Formula & Space group & Case & Theory & Remark & Result \\
\hline
HgGa$_{4}$P$_{4}$Se & R3m, #160 & Ni substituting for Ga, site 3a at 0 0 0.59, in the growth that favours it most & r²SCAN with HSE06 band edges & - & defect formation energy at the valence band maximum (q = +1) 1.85 eV; defect formation energy at the valence band maximum (q = 0) 1.78 eV; defect formation energy at the valence band maximum (q = -1) 2.03 eV; defect formation energy at the valence band maximum (q = -2) 3.11 eV; defect formation energy at the valence band maximum (q = -3) 4.77 eV \\
tialite (Al$_{2}$TiO$_{5}$) & - & - & r2SCAN & - & nearest-neighbour Al–O distance 1.83 Å; nearest-neighbour Ti–O distance 1.83 Å \\
SrMn2As2 & I4/mmm & (001) surface, ending in half a plane of Sr over As, from the bulk band edges & HSE06 & The ionisation energy lies outside the usual range, so it may be wrong & electron affinity χ 1.01 eV \\
ordered CuGaSe$_{1.5}$S$_{0.5}$ & C2, #5 & N substituting for S & r²SCAN with HSE06 band edges & - & (0/-1) charge transition level above the VBM 0.05 eV; (0/-1) charge transition level below the CBM 1.49 eV \\